DD-PBE0 on HSE06 geometries gives Cl on O's site next to N on O's site in monoclinic ZrO2 (P21/c) (charge -1, spin 1/2, on the O site with 4 Zr at a mean 2.21 Å and the O site with 3 Zr at a mean 2.09 Å, about C1 symmetry, nucleus: Zr with 7 O at 2.06 to 2.30 Å, 5.56 Å from the atom with the most spin) (remark: hardly checked against measurements for such a metal; the orbital term is left out, and may be large; the isotropic part lacks core polarization) an anisotropic component (A∥ − A$_{iso}$)/2 of the ⁹¹Zr hyperfine tensor of 0.33 MHz.
PBEsol on HSE06 geometries predicts that a strontium–titanium defect pair ($\mathrm{Sr_{Hf}}$–$\mathrm{Ti_{Hf}}$) in ordered Hf$_{0.5}$Zr$_{0.5}$O$_2$ (Pc) (polar orthorhombic phase, Hf and Zr in alternate (001) planes, charge -1, spin 1/2, about C1 symmetry, nucleus: Zr with 7 O at 2.02 to 2.30 Å, 3.97 Å from the atom with the most spin) (remark: this charge is never the stable one; the isotropic part lacks core polarization) has an anisotropic component (A∥ − A$_{iso}$)/2 of the ⁹¹Zr hyperfine tensor of -5.95 MHz.
PBEsol on HSE06 geometries gives Si on Hf's site next to Zr on Hf's site in monoclinic HfO2 (P21/c) (charge +1, spin 1/2, about C1 symmetry, nucleus: Zr with 7 O at 2.01 to 2.52 Å, part of the defect, 4.1 Å from the atom with the most spin) (remark: the isotropic part lacks core polarization) an anisotropic component (A∥ − A$_{iso}$)/2 of the ⁹¹Zr hyperfine tensor of -0.69 MHz.
hybrid DFT (HSE06) predicts that a silicon-site vacancy ($\mathrm{V_{Si}}$) in zircon-type ZrSiO$_4$ (charge 0, spin 1, about C1 symmetry, nucleus: Zr with 8 O at 1.97 to 2.37 Å, 4.27 Å from the atom with the most spin) (remark: a lower, rearranged state exists; the state is in doubt; the isotropic part lacks core polarization) has an anisotropic component (A∥ − A$_{iso}$)/2 of the ⁹¹Zr hyperfine tensor of -0.56 MHz.